La$_2$NiPd$_3$Sn$_4$ (P$\bar{4}$m2) by r²SCAN → unscreened Drude ħω_p 4.53 eV, minimum unscreened ħω_p over polarizations 3.67 eV, lowest volume plasmon energy E$_p$ 12.47 eV, negative of the ratio of the real to the imaginary part of the permittivity at 633 nm 0.36, solar-weighted absorptance of an optically thick sample 43 %, luminous transmittance of a 10 nm thick film 39 %
Cu$_3$Zn (Pmmn) by r²SCAN → unscreened Drude ħω_p 8.82 eV, minimum unscreened ħω_p over polarizations 8.24 eV, lowest volume plasmon energy E$_p$ 12.53 eV, negative of the ratio of the real to the imaginary part of the permittivity at 633 nm 2.6, solar-weighted absorptance of an optically thick sample 19 %, luminous transmittance of a 10 nm thick film 38 %